When the C–Be complex (C_N–Be_B) in cubic boron nitride (charge -1, spin 1/2, about C3v symmetry, nucleus: B with 4 N at 1.55 to 1.57 Å, 3.83 Å from the atom with the most spin, mean of 3 alike) is calculated with HSE06 (remark: in a test radical the isotropic part was over 25% off the all-electron value), the smallest-magnitude principal value of the ¹¹B hyperfine tensor is 2.26 MHz, the principal ¹¹B hyperfine coupling constant with the second-largest absolute value is 2.29 MHz, the ¹¹B hyperfine tensor eigenvalue of largest magnitude is 5.26 MHz and the core polarisation term of the ¹¹B isotropic HFCC is -0.50 MHz. When OH⁻-mediated Ge–Si bond scission in the SiGe model cluster Ge(SiH3)(OH)2-SiH3 in water (extra explicit waters: 2, etchant: 1 M, mechanism: associative) is calculated with r2SCAN-D4/SMD//B3LYP-D4 (remark: this method missed its lab check; the change with temperature is unreliable; ωB97M-V's barriers for Ge and SiGe are far above those from measured etch rates), the log10 of the pseudo-first-order Eyring rate constant per bond in s⁻¹ at 80 °C and 1 mol/L etchant is 2.8. We ran HISS on a missing Si atom close to the Si3N4/Si(001) heterointerface (site coordinated to 4 Si in the Si layer, 3.8 Å from interface 1, Fermi level at the top of the Si valence band, with respect to elemental Si) (remark: one site in one model; the defect moves or rebonds away from this site; includes a wider rearrangement of the stack; its rebonding leaves an atom further out short of a bond; not converged with the cell's size; not checked against measurements) and found that its E_f (q = -1) is 4.18 eV. We ran transition-state theory on r2SCAN+rVV10 on an Y monomer on Pt(111) (remark: this method missed its lab check on barriers; the program warned about an electronic state) and found that its adatom hop rate per path along the easy diffusion direction at 25 °C is 7.1e+09 s⁻¹, its adatom hop rate per path along the easy diffusion direction at 100 °C is 2.2e+10 s⁻¹ and its adatom hop rate per path along the easy diffusion direction at 250 °C is 8e+10 s⁻¹. When the N–Fe complex (N_i–Fe_Ga) in alpha-gallium(III) nitride (charge 0, spin 2, about Cs symmetry, nucleus: N with 3 Ga at 1.92 to 1.95 Å and 1 Fe at 1.99 Å, 1.99 Å from the atom with the most spin, mean of 2 alike) is calculated with PBEsol on HSE06 geometries, the a_iso(¹⁴N) is 4.49 MHz, the axial part b of the ¹⁴N hyperfine interaction (A∥ = a_iso + 2b) is 0.91 MHz, the ¹⁴N nuclear quadrupole coupling constant is -0.55 MHz and the N↑ − N↓ in the atom's Voronoi cell is 0.146 electrons. We ran ωB97M-V//r2SCAN+rVV10 on the etch reaction FeF3(s) + Hacac(g) → FeF2(acac)(g) + HF(g) of bulk FeF3 (R-3c) (remark: only r2SCAN+rVV10 has a lab check's verdict) and found that its ΔE_overall per atom removed is 1.89 eV. We ran r2SCAN on HSE06 geometries on the Ti–Al complex (Ti_Hf–Al_Si) in hafnium orthosilicate (HfSiO4) (I41/amd, tetragonal) (charge +1, spin 1, about C1 symmetry, nucleus: Hf with 8 O at 2.05 to 2.29 Å, 2.2 Å from the atom with the most spin) (remark: hardly checked against measurements for such a metal; the isotropic part lacks core polarization) and found that its ¹⁷⁷Hf isotropic hyperfine parameter a_iso is -6.63 MHz and its ¹⁷⁷Hf anisotropic hyperfine parameter b (A∥ = a + 2b) is -0.33 MHz. When Ni(dmap) adsorbed on Al-terminated Ni2Al3(10-11) (dmap: 1-dimethylamino-2-propoxide) is calculated with r2SCAN+rVV10//rev-vdW-DF2 (remark: the same calculation in rev-vdW-DF2 missed its lab check), the formation energy relative to Ni(s), CH4(g), H2O(g), NH3(g) and H2(g) is 2.18 eV. We ran ωB97X-D3(BJ) on the transition state for the gas-phase abstraction reaction Al(C2H5)3 + H → Al(CH3CH)(C2H5)2 + H2 (reaction path with spin multiplicity 2) and found that its interatomic distance R(C-H) of the cleaving bond is 1.29 angstrom, its MBO(C–H) for the breaking bond is 0.53, its forming H–H bond length is 1.02 angstrom and its MBO of the forming H–H bond is 0.38. When an H atom (neighbours In at 1.74 Å (which has 4 O); nearest O at 2.60 and 2.67 Å) at an O vacancy with one H 2.1 Å away (charge -1; as H on metal; the missing O was bonded to 2 In and 1 Ga; the metals nearest to the vacant site are Ga at 1.6 Å, In at 2.0 Å, In at 2.2 Å, In at 3.7 Å and Ga at 3.7 Å) in amorphous indium gallium oxide with an atomic In:Ga ratio of 1:1 is calculated with r2SCAN (remark: such values missed their lab check, which had only other elements; a learned potential made the glass; it may ionize in a larger cell; metals trap two of the electrons, and in HSE06 such forms are almost never as stable as charge +1), the ²H quadrupole coupling constant C_Q is 0.058 MHz and the EFG asymmetry parameter η is 0.17. We ran PBEsol on Pca2₁ Hf0.5Zr0.5O2 ((011) film biaxially strained by +2%, one Hf16Zr16O64 SQS, P reversal in 32 f.u., lowest path found, path unconstrained) (remark: not checked against measurements) and found that its ΔEsw (switching barrier) is 22.1 meV per formula unit. When an O vacancy near the interface of SiO2 on relaxed Si0.75Ge0.25(001) (a-SiO2 side, 3.1 Å from interface 1, site with 2 Si nearest neighbors) is calculated with r2SCAN (remark: one site in one model; one charge is only metastable; the same calculation in HSE06 missed its lab check), the Et − Ev (+1/0), Si0.75Ge0.25 is -2.61 eV.